DFT results

breaking of the Si–N bond by aqueous H3PO4 in a Si(OSiH3)(NH2)2-NHSiH3 cluster representing silicon oxynitride, 3 additional explicit water molecules, 1 M etchant, associative mechanism / ωB97M-V/SMD//B3LYP-D4 (remark: this method missed its lab check; probably overstates the barrier, as another protonated group would leave first; ωB97M-V's Si-N barriers are far below those from measured etch rates) / in vacuo electronic energy contribution to the free energy of activation at 25 °C 102.7 kJ/mol / continuum solvation contribution to the Gibbs energy of activation at 25 °C -62.7 kJ/mol / zero-point vibrational energy (ZPVE) contribution to the Gibbs energy of activation at 25 °C -2.4 kJ/mol / thermal enthalpy correction to ΔG‡ (excluding ZPE) at 25 °C -5.7 kJ/mol / entropic barrier −TΔS‡ at 25 °C 12.4 kJ/mol